formula & space group & method & μ$_{orb}$(PBE) of the highest-moment atom [μ_B] \\
\hline
La$_{2}$Co$_{15}$Br$_{2}$ & #147 & PBE with spin-orbit coupling in second variation & 0.074 \\